Calculations on tetragonal NNbZr (#129) with DFT (r2SCAN) yield a DOS near E_F (about ±0.2 eV) of 0.558 states/eV per atom, a Drude plasma energy ħω_p averaged over directions of 4.949 eV, a basal-plane Drude plasma energy ħω_p of 5.861 eV, a product of resistivity and electron mean free path, averaged over directions of 11.69 10⁻¹⁶ Ω m² and a product of resistivity and electron mean free path in the ab plane of 8.630 10⁻¹⁶ Ω m².

With LDA (VWN), we obtain for TaBSe (R-3m) a DOS near E_F (about ±0.2 eV) of 0.198 states/eV per atom.

Calculations on hexagonal RuY (#194) with DFT (PBEsol) yield a DOS near E_F (about ±0.2 eV) of 0.429 states/eV per atom, a mean carrier speed at the Fermi energy of 6.449 10⁵ m/s, an arithmetic mean of the Voigt and Reuss shear moduli of 41.52 GPa, a Young's modulus (Voigt–Reuss–Hill average) of 110.6 GPa, an elastic stiffness constant C11 of 149.0 GPa and an elastic stiffness constant C12 of 73.03 GPa.

With DFT-LDA, we obtain for cubic ordered Hf0.25Zr0.75Zn (#229) a DOS near E_F (about ±0.2 eV) of 0.262 states/eV per atom.